Formula; Symmetry; Method; Energy of formation [eV/atom]; measured
ZrMnCo4ZnSn; P4/mmm; r2SCAN; -0.1; -
ZrRhBi; F-43m; r2SCAN; -0.8; -
Cs2K4Pd3C6; C2/m; r2SCAN; -0.1; -
CsZnScS3; R3m; r2SCAN+rVV10; -1.6; -
BaSr3Sc2Ga2O10; Ama2; r2SCAN; -3.0; -
Ta3Ir4In2Sb3; P-43m; r2SCAN+rVV10; -0.5; -
Ca2B5C7; Pmm2; r2SCAN; -0.3; -
Fe5B2Bi; I4/mcm; r2SCAN; 0.1; -
Se5S; C2; r2SCAN+D4; 0.0; -
Nb3TcSi8; P4/mmm; r2SCAN; -0.4; -
AgSi2P3; Cc; r2SCAN+rVV10; -0.1; -
MgHg2; I4/mmm; r2SCAN; -0.1; formation enthalpy -60.5 kJ/mol (298 K, Knudsen effusion mass spectrometry)
Ca3Cr2Si3O12 garnet; -; r2SCAN+U; -3.1; formation enthalpy -6034.6 kJ/mol, or -3.1272 eV/atom (uvarovite, 298 K)
Sb4B2O9; Pmmn; HSE06; -1.7; -
Mg5Al14Si5P24; P1; PBEsol; -0.5; -
BeSeO4; I-4; r2SCAN+rVV10; -1.5; BeSeO4 (phase not stated): formation enthalpy -892.4 kJ/mol (298 K)
Ra3AlN3; P2_1/c; revTPSS; -0.6; -
In2Al3As5; C2; r2SCANh; -0.6; -
Zr3Sn5O16; Cmmm; r2SCAN; -2.5; -
Ru4Ga4Ge4Si; Cmce; r2SCAN; -0.3; -
PbBO3; R-3c; r2SCAN; -1.8; -
MgBi2; I4122; r2SCAN+rVV10; -0.1; -
SrSb4Se4; P-3m1; vdW-DF-cx; -0.6; -
MoO3; Pbcm; r2SCAN+U; -1.9; MoO3 (Pnma): formation enthalpy -755.3 kJ/mol, or -1.957 eV/atom (298 K)